Calculated properties

Nd₂CuAlO₆ (P2₁/c, monoclinic)
functional: r²SCAN
modulus of rigidity (G): 95 GPa
elastic modulus: 241 GPa

AgSbTe (P2₁/c, monoclinic)
functional: r2SCAN+rVV10
modulus of rigidity (G): 18 GPa
elastic modulus: 47 GPa

HfTiCr₂Mn₂ (Imm2, orthorhombic)
functional: r²SCAN
modulus of rigidity (G): 80 GPa
elastic modulus: 185 GPa

Co₂ZnAl (Fm-3m, cubic)
functional: GGA-PBEsol
modulus of rigidity (G): 107 GPa
elastic modulus: 270 GPa